Calculated properties

DFT (r2SCAN) predicts that the Cl_S-H_i complex in zinc blende ZnS (charge 0, C2v symmetry, local vibrational mode: the 4th highest of 4, in a phonon gap) has a KE(defect Cl)/KE(mode) of 0.63, a fraction of the mode's kinetic energy on a Zn atom 2.36 Å from the defect's Cl atom (larger fraction of 2 such atoms) of 0.09, a kinetic energy fraction of the mode localized on the smaller contributor of the 2 Zn neighbors at 2.36 Å from the defect Cl of 0.09 and an angle of the mode eigenvector to a ⟨110⟩ axis at the defect's chlorine atom of 0 °.
binary-encounter-Bethe (BEB) theory on Hartree-Fock orbitals with an ωB97M-V threshold predicts that gaseous Y(NEtMe)2(OH) (name: bis(ethylmethylamido)(hydroxo)yttrium) (remark: not checked against measurements) has a 8 eV total electron ionisation (EI) cross-section of 0.149 Å², a 10 eV total electron ionisation (EI) cross-section of 0.862 Å², a 12 eV total electron ionisation (EI) cross-section of 1.74 Å², a 15 eV total electron ionisation (EI) cross-section of 4.13 Å², a 20 eV total electron ionisation (EI) cross-section of 9.77 Å² and a 30 eV total electron ionisation (EI) cross-section of 18.1 Å².
HSE06 on r2SCAN geometries gives a Zn atom (bonded to 4 O; 3.48 Å from the defect) at interstitial H (charge +1; as a hydroxyl; nearest metals Zn at 2.4 Å, Ga at 2.4 Å, Zn at 2.6 Å, In at 2.7 Å and Ga at 3.3 Å) in amorphous In-Ga-Zn oxide (In:Ga:Zn = 1:1:4) (remark: such values missed their lab check; a learned potential made the glass; includes a lasting rearrangement of the glass) a ⁶⁷Zn quadrupole coupling constant (C_Q) of 21.3 MHz.
HSE06//r2SCAN+rVV10 gives the reaction 1/2 O2(g) → O(surface) on 4H-SiC(000-1) surface with every top C atom bearing one H, once 6.1 O/nm² have been adsorbed (0.98 nm² supercell) (remark: r2SCAN+rVV10 missed its lab check on metals; a rebuilt layer, which a real surface needn't reach; on the hexagonally stacked one of this polytype's two terraces; this coverage is unstable against its neighbours, or a lower structure was missed) an average ΔE of reaction over the coverage range from zero to the present coverage of -2.25 eV and a mean ΔE_rxn from 2.0 nm⁻² up to this coverage of -2.39 eV.
r2SCAN molecular dynamics predicts that the recoil ejection of SiF from the surface of initially bare β-Si3N4(10-10), then modified (added HF: 0.8 per nm²) (kick along the outward normal to the group SiF as a whole, which has 3 Si-N bonds to the surface and whose Si lies 1.58 Å below the highest atom, 1.32 nm² cell at 0 K, one trajectory after a recoil of 15.37 eV) has a peak restoring force on the SiF group of 10.3 eV/Å, an outward normal displacement Δz of SiF at the force maximum of 0.86 Å, an emission angle θ with respect to the surface normal as the SiF comes clear of 11 °, a lateral kinetic energy of SiF as it clears the surface of 0.04 eV, an internal kinetic energy of SiF at the moment of escape of 0.09 eV and a slab kinetic energy as SiF clears the surface of 1.42 eV.
harmonic transition-state theory on optB88-vdW//rev-vdW-DF2 predicts that the reaction IrCl(CO)* → IrCl* + CO* on Si-terminated IrSi(011) (axes b < a < c) precovered with 2.5 Cl per nm² (1.57 nm² cell) (remark: the same calculation in rev-vdW-DF2 missed its lab check on clean surfaces' barriers) has a common logarithm of the rate constant of the back reaction in s⁻¹ per site, at 300 °C and unit coverages of 7.5.
DD-RSH-CAM predicts that the point defect Pt_La in hexagonal lanthana (remark: this charge state isn't settled) has a Pt–O nearest-neighbour bond length for charge +7 of 1.97 Å, a distance of the Pt atom from the lattice site, charge +7 of 0.19 Å, a Pt–O nearest-neighbour bond length for charge +5 of 1.93 Å, a distance of the Pt atom from the lattice site, charge +5 of 0.50 Å, a Pt–O nearest-neighbour bond length for charge +4 of 1.93 Å and a distance of the Pt atom from the lattice site, charge +4 of 0.45 Å.
RPBE//rev-vdW-DF2 predicts that the reaction AlH2(N(CH3)3)* → AlH(N(CH3)3)* + H* on Al-terminated D023-ZrAl3(110) (remark: this method puts whole depositions too far uphill) has a reaction energy with each species adsorbed separately of 0.14 eV.
LAK on r2SCAN geometries predicts that an O atom (bonded to 1 Ga and 3 Zn; 2.86 Å from the defect) at an O vacancy holding one H (charge +1; as H on metal; the missing O was bonded to 4 Zn; nearest metals Zn at 1.9 Å, Zn at 2.0 Å, Zn at 2.0 Å, Zn at 2.4 Å and Zn at 3.1 Å) in amorphous GaZnO_x (Ga/Zn = 1/5) (remark: such values missed their lab check; a learned potential made the glass) has a C_Q(¹⁷O) of 3.11 MHz.
DD-RSH-CAM gives the point defect Ru_Mo in rhombohedral molybdenum disulphide a ZPL (e⁻ capture at q = +1) of 1.00 eV, a relaxation energy for electron capture in charge state +1 of 0.21 eV, a mean phonon energy ħω for electron capture at q = +1 of 23 meV, a Huang–Rhys factor (lower bound) for electron capture in the +1 charge state of 9.1, a classical energy barrier to non-radiative electron capture by the defect in charge state +1 of 0.73 eV and an emission maximum assuming radiative electron capture by a center of charge +1 of 0.79 eV.
PBEsol on r2SCAN+rVV10 geometries predicts that a substrate-free HfO2 film 5 cation layers thick, cut parallel to the (111) plane of the cubic Fm-3m crystal (H2O adsorbed on both faces, 2 per 44 Å² on each) (remark: not checked against measurements; the film left that phase as it relaxed, and what it became depends on the search; sensitive to the arrangement of H) has an absolute vacuum-level difference between the two surfaces of 0.82 eV.
LAK on r2SCAN geometries gives an In atom (bonded to 6 O at 2.12 to 2.28 Å) in amorphous InGaO_x (In/Ga = 3/1) (quenched structure 5, no defects) (remark: such values missed their lab check, which had only other elements; a learned potential made the glass) a ¹¹⁵In quadrupolar coupling constant C_Q of 112 MHz.